When Ag2 C16 Gd1 N12 Rh1 (Pm, monoclinic) is calculated with HSE06, the calculated least direct gap is 2.08 eV.
When Ra2InSb2F (P-4m2) is calculated with r2SCAN+rVV10, the bulk modulus is 42 GPa.
We ran r²SCAN on CmZrO₄ (Fd-3m, cubic) and found that its bulk modulus is 209 GPa.
We ran r²SCAN on Cu5 Li1 O12 Pt6 (P2/m, monoclinic) and found that its density is 9.98 g/cm³, its energy above competing phases is 23 meV/atom, its cohesive energy is 4.47 eV/atom and its states at Fermi level is 0.35 per eV per atom.
When Mg3 O12 S2 Se1 (I4₁/amd, tetragonal) is calculated with HSEsol, the formation energy is -1.85 eV per atom.
When β-Ga₂O₃ (C2/m, monoclinic) is calculated with HSE06, the calculated least direct gap is 4.15 eV and the calculated band gap with spin-orbit coupling is 4.13 eV. Experimentally, Ga2O3 (C2/m) has a smallest direct gap of 4.76 eV (β, monoclinic) and a band gap of 4.8 eV (β, 298 K).
When Gd4 Ir1 Te3 (P2₁/m, monoclinic) is calculated with r2SCAN+rVV10, the largest atomic moment is 7.15 μB, the magnetisation is 0.77 T, the size of the spin polarisation at Fermi level is 17 % and the lead of parallel spins over the best other order is -13 meV per magnetic atom.
When In1 Li3 O8 V2 (R3, rhombohedral) is calculated with r²SCAN, the volume is 12.9 Å³ per atom.
We ran r²SCAN on Hf3 Pt1 Sb7 (Pnma, orthorhombic) and found that its density is 10.30 g/cm³, its energy above competing phases is 35 meV/atom, its cohesive energy is 4.36 eV/atom and its states at Fermi level is 0.28 per eV per atom.
We ran r²SCAN on ReAl (P4/nmm) and found that its formation energy is -0.36 eV per atom.
When the (001) surface of Sr4Ti3GeO12 (P4/mnc) is calculated with r²SCAN, the surface energy is 1.23 J/m².
We ran optB86b-vdW on Al7Ge13Si4Te8 (P3m1) (remark: the magnetic order is undecided) and found that its largest atomic moment is 0.15 μB, its magnetisation is 0.01 T and its size of the spin polarisation at Fermi level is 18 %.